DFT results

| crystal | symmetry | system | method | remark | result |
|---|---|---|---|---|---|
| ZrAl3 | No. 139 | freestanding NW (wire axis ∥ [110], D = 0.79 nm), D023, Al12Zr4 per 16-atom repeat, 300 K, conduction along the wire | RPBE on rescaled r²SCAN geometries | not checked against measurements; very sensitive to the Fermi level; run without spin, though it may be magnetic | ballistic Landauer conductance 2.66 G₀; area-specific ballistic conductance G_bal/A 0.414 ×10¹⁵ S/m²; ratio of ballistic conductance per cross-sectional area to that of the bulk 0.981; conductivity relative to bulk at the same constant relaxation time 0.399 |
| Ta2N | No. 164 | freestanding NW (wire axis ∥ [2-1-10], D = 0.58 nm), 6 atoms per unit cell, composition Ta4N2, T = 300 K, transport along the wire axis | DFT (r2SCAN) | not checked against measurements; magnetic here, unlike the bulk, perhaps spuriously | ballistic Landauer conductance 4.00 G₀; area-specific ballistic conductance G_bal/A 1.19 ×10¹⁵ S/m²; ratio of ballistic conductance per cross-sectional area to that of the bulk 1.69; conductivity relative to bulk at the same constant relaxation time 1.81; G↑/(G↑ + G↓) in the ballistic limit (↑ = majority spin) 62 % |
| HfSi2 | No. 63 | freestanding NW (wire axis ∥ [001], D = 1.54 nm), 42 atoms per unit cell, composition Hf14Si28, T = 300 K, transport along the wire axis | PBEsol + non-self-consistent spin-orbit coupling on rescaled r²SCAN geometries | not checked against measurements; partly reconstructed from the ideal cut | ballistic Landauer conductance 5.58 G₀; area-specific ballistic conductance G_bal/A 0.234 ×10¹⁵ S/m²; ratio of ballistic conductance per cross-sectional area to that of the bulk 0.563; conductivity relative to bulk at the same constant relaxation time 0.280 |
| Al3Ni2 | No. 164 | freestanding NW (wire axis ∥ [10-10], D = 0.61 nm), 15 atoms per unit cell, composition Al9Ni6, T = 300 K, transport along the wire axis | PBEsol on rescaled r²SCAN geometries | not checked against measurements; very sensitive to the Fermi level | G_ball (ΔEF = -0.2 eV) 4.48 G₀; G_ball (ΔEF = -0.1 eV) 2.88 G₀; G_ball (ΔEF = +0.1 eV) 3.61 G₀; G_ball (ΔEF = +0.2 eV) 3.78 G₀ |